Simulation summary

Within rev-vdW-DF2//r²SCAN+rVV10, the reaction H2O(g) + Cl* → OH* + HCl(g) (exchange with a surface group; the molecule's H atom bonds to the surface group's Cl atom, and the rest of the molecule stays on the surface) at a surface In atom on otherwise H-terminated InN(0001) (0.75 ML H coverage, H on an adjacent In, 1.30 nm² surface cell) (remark: not checked against measurements; no saddle was found) is found to have an activation barrier relative to the adsorbed state of 1.87 eV. Within ωB97M-V//r²SCAN+rVV10 with a CCSD(T) cluster correction, the reaction Ga(CH3)3(g) + H* → Ga(CH3)2* + CH4(g) (exchange with a surface group; the two bonds swap partners) at a surface Si atom on H/Si(111) (1.15 nm² surface cell) (remark: not checked against measurements) is found to have an activation barrier relative to the adsorbed state of 1.37 eV, an ETS relative to separated reactants of 0.95 eV, a reverse activation barrier measured from the adsorbed final state of 2.04 eV and an overall energy barrier including desorption (largest rise from any state to a later one) of 1.37 eV. Within RPBE//r²SCAN+rVV10, the reaction W(CO)6 → W(CO)5* + CO* (dissociative adsorption) on bare Co(0001) facet (0.84 nm² surface cell) (remark: r2SCAN+rVV10 missed its lab check on barriers; a barrierless path may exist; a higher saddle may lie on the way) is found to have an activation barrier relative to the adsorbed state of 1.34 eV, an ETS relative to separated reactants of 1.25 eV and an energy barrier of the reverse step of 1.44 eV. Within ωB97M-V//r²SCAN+rVV10, the ligand transfer F* + Ga(CH3)3 → CH3* + GaF(CH3)2, which hands CH3 to a top In atom (originally bonded to 6 F) on InF3(01-12) (1.17 nm² surface cell) (remark: r2SCAN+rVV10 missed its lab check on barriers; a higher saddle may lie on the way; a ligand has nearly transferred in the adsorbed state; the barrier may be largely the molecule's release from another site; the saddle may be that of another motion) is found to have an activation barrier relative to the adsorbed state of 0.78 eV. The etch step (*O)SiF3 + HF(g) + HF(g) → *OH + HF(g) + SiF4(g) (HF breaking the last Si-O back bond, with a second HF as the proton's relay; once the site has reacted with 1 HF) on α-quartz SiO2(0001) with 9.7 geminal silanols per nm² (1.44 nm² cell) was studied in r²SCAN+rVV10 (remark: this method missed its lab check on barriers; a higher saddle may lie on the way; other bonds change too; the saddle covers only a later part of the step), where its activation barrier relative to the adsorbed state equals 0.81 eV, its transition state energy with respect to the separated reactants equals -0.36 eV and its overall barrier including desorption (largest rise from any state to a later one) equals 0.96 eV. The reaction N-ZrCl(NH2)2* + NH3 → N-Zr(NH2)3* + HCl (co-reactant's ligand exchange; following N-H* + ZrCl4 → N-ZrCl3* + HCl and then N-ZrCl3* + NH3 → N-ZrCl2(NH2)* + HCl and then N-ZrCl2(NH2)* + NH3 → N-ZrCl(NH2)2* + HCl; the grafted Zr is bonded to one N and three NH2 of the surface) on β-phase Si3N4(0001) at coverages of 6.0 NH2 nm⁻² and 6.0 NH nm⁻² (1.50 nm² supercell) was studied in HSE06-D3(BJ)//r²SCAN+rVV10 (remark: r2SCAN+rVV10 missed its lab check on barriers), where its energy barrier relative to the adsorbed reactants equals 0.84 eV, its TS energy relative to isolated reactants equals 0.35 eV, its barrier for the reverse step from an intermediate equals 0.82 eV and its overall energy barrier including desorption (largest rise from any state to a subsequent one) equals 2.23 eV. The etch step F2(g) → 2 F (each on 1 Ge) (F2 breaking its F-F bond) on bare Ge(111), with adatoms and rest atoms (2×2) (1.66 nm² surface cell) was studied in r²SCAN+rVV10 (remark: not checked against measurements; no saddle was found), where its barrier height above the first point on the reaction path equals 0.00 eV. The ligand transfer O* + SOF2 → O-SOF* + F*, which hands F to a top Mo atom (originally bonded to 6 O) on clean α-MoO3(010) surface (1.29 nm² surface cell) was studied in HSE06-D3(BJ)//r²SCAN+rVV10 (remark: not checked against measurements; the slab may be too thin), where its activation barrier relative to the adsorbed state equals 1.98 eV, its transition state energy with respect to the separated reactants equals 1.79 eV, its Eb,rev equals 1.19 eV and its largest cumulative energy rise between any state and a later one on the reaction pathway equals 1.98 eV.